crystal & case & theory & remark & E_f^eff at 300 °C (relative to stoichiometric bulk) [eV] \\
\hline
vanadium vacancy on Si-terminated C40 VSi2(10-12) & unreconstructed surface, lowest-energy termination & DFT (PBEsol) & not checked against measurements; its lowest form is Si vacancy plus Si on V's site; uses lower magnetic states in which it wasn't relaxed; this ideal face wouldn't be stable in equilibrium & 0.98 \\